hydroxyl-covered m-HfO2(-111) with terminal OH at 2.3/nm², bridging OH at 2.3/nm² and H2O at 2.3/nm², C atom (in C4F5; bonded to 2 F and C) of reacted hexafluorobutadiene (split into F (on Hf) and C4F5 (on O)), surface coverage 0.76 nm⁻²
functional: PBEsol ΔSCF on r²SCAN+rVV10 geometries
remark: its lab check passed, but had no case like this; other products may be lower; less sure, as electrons probably drifted into a level that the hole pulls down
core-level C 1s binding energy (from the vacuum level of the adsorbate-free surface, calibrated to one measured line): 293.90 eV

α-cristobalite SiO2(101) with 4.9 Q³ silanols/nm², C atom (in a molecule with no bond to the surface; bonded to 2 H, N and C; one of 2 alike) of intact adsorbed HNEt2, surface coverage 0.61 nm⁻²
functional: r²SCAN ΔSCF on r²SCAN+rVV10 geometries
remark: its lab check passed, but had no case like this; at best metastable, as a reacted form is lower
core-level C 1s binding energy (from the vacuum level of the adsorbate-free surface, calibrated to one measured line): 291.43 eV

Ru(0001) with one fcc-bound H atom per top-layer Ru atom, C atom (bonded to 3 H and C; one of 3 alike) of intact adsorbed (3-aminopropyl)triethoxysilane, surface coverage 0.63 nm⁻²
functional: r²SCAN ΔSCF on r²SCAN+rVV10 geometries
remark: its lab check passed, but had no case like this; at best metastable, as a reacted form is lower
core-level C 1s binding energy (from the Fermi level, calibrated to one measured line): 284.84 eV